First-principles data

We ran GFN1-xTB (tight binding) on cubic Rh7Al (Fm-3m, #225) (under biaxial strain of -2.25% in the (001) plane, other dimensions fixed) and found that its energy relative to the unstrained cell is 18.46 meV/atom and its mean in-plane stress, positive in tension is -10.82 GPa.
We ran PET-OMAD-S (machine-learned potential) on orthorhombic ScAuGa (Imm2, #44) and found that its energy of formation is -0.79 eV per atom.